Task: estimate the r2SCAN result for a Zn atom (bonded to 4 O; 3.48 Å from the defect) at an O vacancy holding one H (charge +1; as H on metal; the missing O was bonded to 3 In; nearest metals In at 2.0 Å, In at 2.1 Å, In at 2.3 Å, Zn at 3.1 Å and In at 3.1 Å) in amorphous InGaZnO4 (remark: not checked against measurements; a learned potential made the glass; without the cell's charged background, about 0.2 eV higher per unit of positive charge; with the core hole its sign may differ).
Answer: Zn 1s binding energy shift in the initial-state approximation, relative to the Zn mean in the pristine film 0.41 eV and initial-state ΔBE(Zn 1s) vs. the same atom without the defect -0.07 eV

Task: estimate the ωB97M-V//ωB97X-D3(BJ) result for the gas-phase ion-pair formation e⁻ + Si(vinyl)F → Si(vinyl)⁺ + F⁻ + e⁻ (remark: not checked against measurements).
Answer: reaction threshold energy from thermochemistry at 0 K 9.58 eV

Q: What does PBEsol ΔSCF on r²SCAN+rVV10 geometries give for an N atom (in a molecule with no bond to the surface; bonded to 3 H; accepting an H bond from O, donating an H bond to O) of intact adsorbed NH3 on amorphous SiO2 with 4.1 OH per nm² (coverage 0.69 per nm²) (remark: its lab check passed, but had no case like this; one small patch, and a learned potential made the glass; the surface is metastable, as it has a lower form)?
A: The N 1s XPS peak position on a binding-energy scale zeroed at the adsorbate-free surface's vacuum level and calibrated with one measured line is 405.59 eV.

Task: estimate the PBEsol result for a single Pt adatom on the Cu(100) surface (remark: the same calculation in r2SCAN+rVV10 missed its lab check on barriers).
Answer: lowest-barrier direction's hop activation energy 1.022 eV and E_a for exchange with a surface atom 0.798 eV

Q: What does transition-state theory on ωB97M-V//r²SCAN+rVV10 give for the reaction O-H* + HfCp2Cl2 → O-Hf(C5H5)2Cl* + HCl (HfCp2Cl2 = dichlorobis(cyclopentadienyl)hafnium) on a-WO3 with 4.1 OH/nm² (W native oxide model) (surface cell area 1.46 nm², p = 10 Pa) (remark: not checked against measurements; a structure isn't fully relaxed; one patch of a glass that a learned potential made)?
A: The activation energy from the local Arrhenius slope for gaseous product desorption at 250 °C is 0.37 eV and the log10 of the desorption rate constant of the gaseous product in s⁻¹ at 250 °C is 11.7.

Task: estimate the harmonic transition-state theory on r²SCAN+rVV10//rev-vdW-DF2 result for TiI* dissociation to Ti* and I* on the Al-terminated Al3Ti(110) surface (remark: the same calculation in rev-vdW-DF2 missed its lab check on barriers).
Answer: log10(k_f/s⁻¹) at 200 °C 2.0, log10(k_f/s⁻¹) at 300 °C 3.8, log10(k_f/s⁻¹) at 400 °C 5.1 and log10 of the reverse rate constant in s⁻¹ at 300 °C, per site at unit coverages 11.1

Q: What does HSE06+D3(BJ)//r²SCAN+rVV10 give for a cluster of 2 Co atoms on Si(111) with each top Si atom bonded to one CH3 (unreacted adsorbed state) (remark: the same calculation in r2SCAN+rVV10 missed its lab check; may include a change of the surface itself; an atom lies within the surface; a much lower form may have been missed; the flat form isn't level)?
A: The energy of the heaped or upright form less the flat-lying form is 2.80 eV.

Task: estimate the scalar-relativistic MP2 result for the isolated neutral Be–S diatomic system (lowest-lying state found, measured from the free-atom dissociation limit) (remark: not checked against measurements).
Answer: interaction energy at a separation of 0.1 Å 4971.2 eV, interaction energy at a separation of 0.125 Å 3500.4 eV, interaction energy at a separation of 0.15 Å 2593.6 eV, interaction energy at a separation of 0.2 Å 1585.3 eV, interaction energy at a separation of 0.25 Å 1056.6 eV and interaction energy at a separation of 0.3 Å 731.5 eV

Task: estimate the PBEsol on HSE06 geometries result for Ge on Hf's site in HfZrO4 [Pc] (polar orthorhombic phase, Hf and Zr in alternate (001) planes, charge -1, spin 1/2, about C1 symmetry, nucleus: O with 1 Hf at 2.09 Å, 2 Zr at 2.10 to 2.22 Å and 1 Ge at 2.39 Å, 2.39 Å from the atom with the most spin) (remark: this charge is never the stable one).
Answer: isotropic ¹⁷O hyperfine constant A_iso -20.5 MHz, anisotropic part b of the ¹⁷O hyperfine interaction (A∥ = a_iso + 2b) -6.07 MHz, ¹⁷O quadrupole coupling constant -0.87 MHz and net unpaired spin inside the atomic Voronoi polyhedron 0.047 electrons

Q: What does ωB97M-V/SMD//B3LYP-D4 give for aqueous-phase Si-N cleavage by HF + AcOH in Si(OH)3-NH2 (SiN cluster model) (1 M pre-complexed etchant, +3 explicit H2O, associative route) (remark: this method missed its lab check; ωB97M-V's Si-N barriers are far below those from measured etch rates)?
A: The gas-phase electronic contribution to the activation free energy at 25 °C is 61.1 kJ mol⁻¹, the implicit solvation contribution to the free energy barrier at 25 °C is -33.2 kJ mol⁻¹, the contribution of the zero-point energy change to the free energy of activation at 25 °C is -12.0 kJ mol⁻¹, the thermal enthalpy term ΔH‡_therm of the Gibbs energy of activation at 25 °C is 2.1 kJ mol⁻¹ and the entropy term (-TΔS) of the free energy barrier at 25 °C is -4.4 kJ mol⁻¹.

Task: estimate the LAK on r²SCAN geometries result for a Ga atom (bonded to 5 O; 3.03 Å from the defect) at an O vacancy holding one H (charge -1; as H on metal; the missing O was bonded to 1 In and 2 Ga; nearest metals Ga at 1.4 Å, In at 1.9 Å, Ga at 2.1 Å, In at 3.4 Å and Ga at 3.5 Å) in amorphous 1:4:1 indium-gallium-zinc oxide (remark: such values missed their lab check; a learned potential made the glass; metals trap two of the electrons, and in HSE06 such forms are almost never as stable as charge +1).
Answer: ⁷¹Ga C_Q -7.9 MHz

Q: What does r²SCAN+rVV10 give for 2-atom Cu nucleus on a W(110) substrate (lowest-energy structure lying parallel to the surface)?
A: The d_min(Cu-Cu) in the cluster is 2.50 Å, the d_min to surface W is 2.48 Å, the total Bader charge of the cluster is -0.46 e, the net spin magnetisation of the cluster by Hirshfeld partitioning is 0.0 Bohr magnetons and the cluster–substrate binding energy excluding the relaxation of the detached cluster (positive = bound) is 6.14 eV.

Task: estimate the HSE06-D3(BJ)//r²SCAN+rVV10 result for the reaction AsH3(g) → AsH2* + H* (dissociative adsorption) at the two atoms of one dimer (bare Ge and bare Ge) on silicon (001) with a three-layer germanium overlayer and a clean (2×1) surface (2.36 nm² simulation cell) (remark: not checked against measurements).
Answer: adsorption energy of the reactant before it reacts (negative values mean binding) -1.01 eV and energy of reaction, from isolated reactants to product -1.83 eV

Task: estimate the rev-vdW-DF2 on r²SCAN+rVV10 geometries result for an isolated Cu adatom on free-standing 1H-phase monolayer MoS2 with one S vacancy in the top surface, strained biaxially by +2% (tensile) (remark: not checked against measurements).
Answer: energy barrier for penetration through the sheet from above, measured from the landing site 3.95 eV and crossing barrier from the lower face to the upper face, with the landed adatom as initial state 2.81 eV

Q: What does r²SCAN + a Boltzmann size-effect model give for CrB-type CaSi [Cmcm] ((010) top surface, current along [001], single crystal with fully diffuse surfaces) (remark: not checked against measurements; its bulk resistivity comes from a calculation that missed its lab check)?
A: The 295 K resistivity of a square nanowire, 5 nm × 5 nm cross-section is 51.8 μΩ cm, the 295 K resistivity of a square nanowire, 10 nm × 10 nm cross-section is 38.0 μΩ cm and the 295 K resistivity of a square nanowire, 20 nm × 20 nm cross-section is 30.8 μΩ cm.

Task: estimate the ωB97M-V//ωB97X-D3(BJ) result for the F-loss channel forming SiClBr⁻ in DEA to gaseous SiFClBr (remark: not checked against measurements).
Answer: reaction threshold energy from thermochemistry at 0 K 3.27 eV

Task: estimate the r²SCAN-D4/SMD//B3LYP-D4 result for the OH⁻-induced splitting of the Si–N bond of the water-solvated silicon nitride cluster Si(NH2)2F-NHSiH3 (1 further explicit water, etchant at 1 mol/L, associative path) (remark: this method missed its lab check; with so few waters the separated reactants lie too high, so the etchant seems too reactive).
Answer: ΔG of the reactant complex vs. separated reactants (25 °C) 13.6 kJ mol⁻¹, Gibbs energy of activation Δ‡G for TS1 measured from the isolated reactants (formation of the Si-O bond, 25 °C) 36.5 kJ mol⁻¹, ΔG of the first intermediate (adduct) vs. separated reactants at 25 °C -25.4 kJ mol⁻¹, ΔG(separated reactants → adduct Int2) at 25 °C 12.2 kJ mol⁻¹ and relative Gibbs energy of the post-reaction complex (25 °C, separated reactants as zero) -43.3 kJ mol⁻¹

Q: What does B3LYP-D4/C-PCM give for the first intermediate in the aqueous cleavage of the Si-Ge bond of SiF3-GeH3 (a cluster model of SiGe) by HF (3 further explicit waters, etchant at 1 mol/L, associative path; at this point: adduct)?
A: The d(Si–Ge) for the bond to the leaving group is 2.390 Å.

Task: estimate the optB88-vdW//r²SCAN+rVV10 result for HfCl4 adsorbed on hydroxylated (0001) face of hexagonal wurtzite ZnO with OH in bridging positions at 5.6 groups per nm² (1.08 nm² periodic slab model) (remark: not checked against measurements; includes a rearrangement of the surface; the polar slab has an unscreened field).
Answer: energy of molecular adsorption, with negative values meaning bound -3.55 eV

Q: What does ωB97M-V//PBE0-D3(BJ) give for the gas-phase reaction SnF2(OH)2 → SnF(OH)2 + F?
A: The bond dissociation energy at 298 K (as an enthalpy) is 460.2 kJ mol⁻¹, the ΔG_rxn at 298 K and 1 bar is 419 kJ mol⁻¹, the ΔG_rxn at 500 K and 1 bar is 390 kJ mol⁻¹ and the ΔG_rxn at 700 K and 1 bar is 362 kJ mol⁻¹.

Task: estimate the RPBE + transition-state theory with r²SCAN vibrations result for pentamolybdenum trisilicide (Mo5Si3) [I4/mcm] (stoichiometric compound) (remark: the same calculation in r2SCAN missed its lab check on diffusion in compounds; a lower path may exist).
Answer: local Arrhenius slope −k_B ∂ln D/∂(1/T) at 300 °C for net-transport, non-tracer D of Si along c 2.17 eV, lg D of Si parallel to c at 100 °C, mass-transport diffusivity rather than tracer diffusivity, D in cm² s⁻¹ -31.6, lg D of Si parallel to c at 300 °C, mass-transport diffusivity rather than tracer diffusivity, D in cm² s⁻¹ -21.5 and lg D of Si parallel to c at 400 °C, mass-transport diffusivity rather than tracer diffusivity, D in cm² s⁻¹ -18.6

Q: What does r²SCAN-D4//ωB97X-D3(BJ) give for the Cl-loss channel forming ZrCl2I⁻ in DEA to gaseous ZrCl3I (remark: not checked against measurements; a ground state's spin is unsure)?
A: The reaction threshold energy from thermochemistry at 0 K is 3.39 eV.

Task: estimate the optB88-vdW//r²SCAN+rVV10 result for tricarbonyl(trimethylenemethane)ruthenium adsorbed on a full inhibitor layer of (dimethylamino)trimethylsilane (bound by SiMe3(NMe2) → SiC5H14N* + ½ H2; 1.9 per nm²), less one molecule per cell, on clean Ru(0001) (1.57 nm² periodic slab model) (remark: not checked against measurements).
Answer: energy of molecular adsorption, with negative values meaning bound -3.19 eV

Task: estimate the ωB97M-V with measured sublimation enthalpies result for the reaction MoF5(g) + 5/8 Si2Cl6(g) + 15/8 H2(g) → Mo(s) + 5/4 SiF4(g) + 15/4 HCl(g) (remark: this method missed its lab check).
Answer: change in enthalpy on reaction, ΔH, at 298 K -4.42 eV